Crystal & Symmetry & Theory & Remark & ΔE$_f$ [eV/atom] \\
\hline
Au$_2$GaSn$_2$ & Cmc2$_1$, #36 & SevenNet-l3i5 (machine-learned potential) & - & -0.13 \\
Sc$_3$Se$_2$S & Immm, #71 & r2SCAN & - & -1.92 \\
ZrAu$_3$ & Pmmn, #59 & PBEsol & - & -0.56 \\
PbHgSeTe & P3m1 & PBEsol+D3(BJ) & doubtful: it includes the strain energy of another functional's geometry & -0.04 \\
FrK$_2$AgAu$_2$Sb$_2$ & C2/m, #12 & r2SCAN & - & -0.53 \\
CoPSe (cobalt phosphoselenide) & P2$_1$/c, #14 & LDA & doubtful: it includes the strain energy of another functional's geometry & -0.60 \\
Y$_2$Rh$_5$P$_2$ & P4/mmm, #123 & PET-OMat-S (machine-learned potential) & - & -1.00 \\
PdNiSn6 & P-1 & SOGGA & doubtful: it includes the strain energy of another functional's geometry & -0.21 \\
Os$_4$Au$_5$ & I4/mmm, #139 & r²SCAN+rVV10 & - & 0.52 \\
Pb5ZnS3Te3 & P3m1 & PBEsol & - & -0.39 \\
K$_2$MgH$_4$ & I4/mmm, #139 & LAK & - & -0.38 \\
Pd$_7$PbP$_2$ & I4/mmm, #139 & r²SCAN+SOC & doubtful: it includes the strain energy of another functional's geometry & -0.45 \\